Formula; Symmetry; System; Functional; Result
Co₄Al₃Ge; P4/mmm; under biaxial strain of -3% in the (001) plane; MACE-MPA-0 (machine-learned potential); mean atomic volume 11.4 Å3/atom
Y₂CuGa; Fm3̄m; -; PET-OMAD-S (machine-learned potential); bulk modulus 66 GPa
Zn₃MoO₆; R3; under biaxial strain of -1% in the (0001) plane; RS-DDH; calculated band gap 3.38 eV
YAlO₃; R3̄c; -; r2SCAN; calculated lowest direct band-gap energy E_dir 5.718 eV